PBEsol+DMFT at 600 K with a fixed double counting gives V7Mn8Ge (space group Pm-3m) (double counting: fixed, bands: pbesol, kelvin: 600) a DMFT magnetic-ion character of the band-edge states (lesser of the two edge values, 0 if there is no gap or a broad band defines it) of 0.00 % and a site-averaged persistent magnetic moment μ_Mn in DMFT of 0.34 Bohr magnetons.
optB86b-vdW predicts that AuSe3 (space group P2/c) has a mean atomic volume of 24 Å³/atom.